Calculations on Ta16Cu9O48 (space group Fmmm) with r²SCAN (remark: the magnetic order is undecided) yield a total magnetic moment per atom of 0.10 μB per atom. With r²SCAN, we obtain for GdB2O5H (space group P21/c) a G of 95 GPa and a Young's modulus E of 241 GPa. With r²SCAN, we obtain for BiHfMg (space group I4/mmm) a total magnetic moment per atom of 0.00 μB per atom. Calculations on Co2FeGe2 (space group Pmma) with r²SCAN yield a crystallographic density Dx of 8.39 g/cm^3, a formation energy with respect to competing phases of 111 meV atom⁻¹, a cohesive energy Ec of 4.42 eV atom⁻¹ and an electronic DOS g(EF) of 0.71 per eV per atom. Calculations on scheelite-type ZnSrF4 with HSE06 yield a theoretical VBM–CBM gap of 7.68 eV. With r²SCAN, we obtain for Ba2ZnGa (space group P21/m) (remark: the magnetic order is undecided) a highest magnetic moment on any atom of 0.07 Bohr magnetons, a magnetisation μ0M of 0.05 T and a magnitude of the spin polarisation P at the Fermi energy of 22 %. With the study of doping limits (r2SCAN, against HSE06's band edges), we obtain for alpha-NbBiO4 an n-type doping limit (E_CBM − EF) of 0.79 eV and an EF − EV at the p-type doping limit of 1.38 eV. With r²SCAN, we obtain for La4O (space group P-43m) (spin polarization neglected) a crystallographic density Dx of 5.38 g/cm^3, a cohesive energy Ec of 4.83 eV atom⁻¹ and an electronic DOS g(EF) of 1.643 per eV per atom. Calculations on Sc4Sb2O (space group I4/mmm) with r2SCAN+rVV10 yield a cell volume per atom of 19.8 Å^3/atom. Calculations on AlNi4(115) surface (space group P4/mmm) (slab: large) with r²SCAN yield a r²SCAN adsorption energy of H of -0.87 eV, a r²SCAN adsorption energy of S of -2.15 eV and a hydrogen adsorption energy minus sulfur adsorption energy with the r2SCAN meta-GGA functional of 1.28 eV. Calculations on Al4GeSb2Se(102) surface (space group I-42m) with r2SCAN+rVV10 yield a surface formation energy of 0.79 J/m². With r2SCAN+rVV10, we obtain for HgBiCsSe3 (space group Cmcm) a crystallographic density Dx of 6.78 g/cm^3, a formation energy with respect to competing phases of 9 meV atom⁻¹ and a cohesive energy Ec of 2.74 eV atom⁻¹. Calculations on MgCaSi2As4 (space group I-4) with r²SCAN yield a total magnetic moment per atom of 0.00 μB per atom. With r²SCAN, we obtain for TaDy3O7(011) surface (space group C2221) a surface formation energy of 0.97 J/m². Calculations on NbRuB (space group Pmma) with r²SCAN yield a G of 147 GPa and a Young's modulus E of 376 GPa. With r²SCAN, we obtain for ZnFe(101) surface (space group P4/mmm) an electron work function of 4.71 eV. Calculations on Co16Ge7VO32 (space group P-43m) with HSE06 yield a cell volume per atom of 10.3 Å^3/atom. With r2SCAN+rVV10, we obtain for Sb2Se2S(301) surface (space group Pnma) a surface formation energy of 0.29 J/m². Calculations on SnNaP (space group P63mc) with r2SCAN+rVV10 yield a G of 23 GPa and a Young's modulus E of 57 GPa. With HSE06, we obtain for a neutral oxygen vacancy in VLaO4 (space group P21/c) (O-rich conditions) a defect formation enthalpy ΔHf of 4.40 eV. With r2SCAN+rVV10, we obtain for Bi2K4O5 (space group P-1) a total magnetic moment per atom of 0.00 μB per atom. With an optimally tuned hybrid (PBE-based, with a spin-orbit correction), we obtain for Sr2PbO4 (space group Pbam) a theoretical lowest direct band gap minus fundamental band gap from the optimally tuned hybrid of 0.19 eV. Calculations on MgAuZn2 (space group Fm-3m) with r²SCAN yield a total magnetic moment per atom of 0.00 μB per atom. With r²SCAN, we obtain for BaNa4Ge2Si10B2O30 (space group P-1) a crystallographic density Dx of 3.31 g/cm^3, a formation energy with respect to competing phases of -6 meV atom⁻¹ and a cohesive energy Ec of 6.01 eV atom⁻¹. Calculations on C14 Laves phase Cu3Mg2Si(11-20) surface with r²SCAN yield a surface formation energy of 1.55 J/m². With r²SCAN, we obtain for LaGeBi(130) surface (space group Cmcm) a r2SCAN E_ads(H2, molecular) of -0.22 eV. With r2SCAN+rVV10, we obtain for RuSb7Te16F48 (space group P1) a crystallographic density Dx of 4.90 g/cm^3, a formation energy with respect to competing phases of 94 meV atom⁻¹ and a cohesive energy Ec of 3.48 eV atom⁻¹. With r²SCAN, we obtain for TlSc3(111) surface (space group Pm-3m) a r2SCAN E_ads(NH3, molecular) of -0.77 eV. With r²SCAN, we obtain for Ti2F (space group R-3m) a formation enthalpy of -1.28 eV atom⁻¹. Calculations on Mo2O4(P2O7) (space group Pnma) with r2SCAN+U yield an OH* binding free energy ΔG_OH of 2.57 eV, an OER overpotential of 1.34 V, a Gibbs free energy change for converting adsorbed OH to adsorbed O of 2.29 eV and an absolute deviation of the OH* → O* reaction free energy from 1.6 eV of 0.69 eV. With r2SCAN+rVV10, we obtain for CsAlBr4 (space group Pnma) a formation enthalpy of -1.63 eV atom⁻¹. Calculations on CsSrBr3 (space group Pnma) with HSE06 yield a theoretical VBM–CBM gap of 5.86 eV.